## cubic Al3Sc in Pm-3m, cubic, F interstitial defect, alternative low-energy site, F coordinated by 2 Al, 1.48 Å from the nearest ideal Al position
r2SCAN results
F Bader charge: -1.07 e
Bader atomic volume of fluorine: 10.4 Å^3

## ISF on (111) in a chemically disordered fcc Ir0.5Pt0.5 alloy, solute atoms not allowed to segregate
PBEsol on r²SCAN geometries results
remark: the same calculation in r2SCAN missed its lab check
fault energy: 350 mJ/m²

## Si(110), with one H on each top Si atom, band of the Si-H stretch of SiH bonded to three Si (one mode per cell) at the reacting site before the step Si-H* + HfCl4 → Si-HfCl3* + HCl, 1.3 nm² cell
PBEsol results
harmonic frequency: 2085 cm^-1

## isolated Ti⁰–Br⁰ atom pair, lowest state found, E_int/Vnn, with Vnn the nuclear repulsion energy
scalar-relativistic r²SCAN results
remark: not checked against measurements; r2SCAN's free Ti atom has a configuration that isn't the lowest in CCSD(T)
screening function of the repulsive pair potential at 1.5 Å: 0.00170
screening function of the repulsive pair potential at 1.6 Å: 0.000978
screening function of the repulsive pair potential at 1.8 Å: 3.88e-05
screening function of the repulsive pair potential at 2 Å: -0.000492
screening function of the repulsive pair potential at 2.2 Å: -0.000780